compound  space group  system  method  result  experiment
Sb4Te3  R-3m  -3% strain applied along the [11-20] axis  r²SCAN  unit-cell edge length a 4.304 Å; c 44.43 Å; ρ_calc 6.196 g/cm^3; mean nearest-neighbour distance 2.986 Å; shortest bond length from Sb to its first coordination sphere 2.896 Å; d_max from Sb to its first coordination shell 3.174 Å  unstrained Sb4Te3 (laitakarite type, R-3m): a = 4.26, c = 41.55 Å
InTi5  Cmmm  -0.75% strain applied along the [010] axis  r²SCAN  unit-cell edge length a 4.168 Å; b 12.45 Å; c 4.123 Å; ρ_calc 5.496 g/cm^3; mean nearest-neighbour distance 2.872 Å; shortest bond length from In to its first coordination sphere 2.931 Å  -
Ru2LiNaO6  C2  -  r²SCAN  unit-cell edge length a 5.038 Å; b 8.573 Å; c 5.256 Å; ρ_calc 4.929 g/cm^3; mean nearest-neighbour distance 1.975 Å; conventional-cell β 103.2 °  -
Pb2CrWO6  Fm-3m  -  r²SCAN  unit-cell edge length a 7.907 Å; ρ_calc 10.03 g/cm^3; mean nearest-neighbour distance 2.133 Å; shortest bond length from O to its first coordination sphere 1.964 Å; d_max from O to its first coordination shell 1.990 Å  -
AlNiCoSi2  P2/c  -  r²SCAN  unit-cell edge length a 4.560 Å; b 7.886 Å; c 6.818 Å; ρ_calc 5.439 g/cm^3; mean nearest-neighbour distance 2.265 Å; conventional-cell β 90.08 °  -
Zr5BSn3  P6_3/mcm  +1% strain applied along the [1-100] axis  r²SCAN  unit-cell edge length a 8.611 Å; c 5.820 Å; ρ_calc 7.360 g/cm^3; mean nearest-neighbour distance 2.721 Å; shortest bond length from Sn to its first coordination sphere 2.967 Å; d_max from Sn to its first coordination shell 3.727 Å  -
Mo2WTe6  C2/m  (001)-plane biaxial strain: +1.2%  r2SCAN+rVV10  unit-cell edge length a 14.85 Å; b 3.554 Å; c 10.69 Å; ρ_calc 8.007 g/cm^3; mean nearest-neighbour distance 2.682 Å; shortest bond length from Mo to its first coordination sphere 2.591 Å  -
Ga2SiO5  Pnma  at 9 GPa  r²SCAN  unit-cell edge length a 7.697 Å; b 5.892 Å; c 7.562 Å; ρ_calc 4.794 g/cm^3; mean nearest-neighbour distance 1.692 Å; shortest bond length from Si to its first coordination sphere 1.574 Å  -
AlSc2  P6_3/mmc  -  r²SCAN  unit-cell edge length a 4.891 Å; c 6.168 Å; ρ_calc 3.038 g/cm^3; mean nearest-neighbour distance 2.911 Å; shortest bond length from Al to its first coordination sphere 2.824 Å; d_max from Al to its first coordination shell 3.218 Å  a = 4.888, c = 6.166 Å (Ni2In type, powder, X-ray diffraction)
CsGeO6Cl  P312  -  HSE  unit-cell edge length a 4.720 Å; c 6.806 Å; ρ_calc 4.262 g/cm^3; mean nearest-neighbour distance 1.837 Å; shortest bond length from Cs to its first coordination sphere 3.017 Å; d_max from Cs to its first coordination shell 3.017 Å  -
Ni4TiHf2Ge4  Immm  +1.6% strain applied along the [010] axis  r²SCAN  unit-cell edge length a 3.859 Å; b 6.517 Å; c 12.69 Å; ρ_calc 9.678 g/cm^3; mean nearest-neighbour distance 2.459 Å; shortest bond length from Ge to its first coordination sphere 2.350 Å  -
CdCu7  Fm-3m  -  r²SCAN  unit-cell edge length a 7.383 Å; ρ_calc 9.195 g/cm^3; mean nearest-neighbour distance 2.610 Å; shortest bond length from Cu to its first coordination sphere 2.610 Å; d_max from Cu to its first coordination shell 2.610 Å  -